First-principles data

Q: What does DFT-r2SCAN give for monoclinic MgGa2Se2Te2 (C2) (+2% isotropic strain within the (100) plane)?
A: The volume is 30 Å³/atom.